With r²SCAN, we obtain for AgPtAuO2 (P2/m) a formation energy with respect to competing phases of 45 meV/atom and a Fermi-level density of states of 0.29 per eV per atom.

Calculations on Te2SO3 (P21) with r2SCAN+rVV10 yield a formation energy with respect to competing phases of 48 meV/atom and a Fermi-level density of states of 0.09 per eV per atom.